[r2SCAN] c-BN, point defect Be_B, charge -1, atom: B with 4 N at 1.52 to 1.58 Å, 2.5 Å from the defect: ground-state Bader charge of B = 2.20 e, Bader charge difference Δq of B (defective minus pristine crystal) = 0.01 e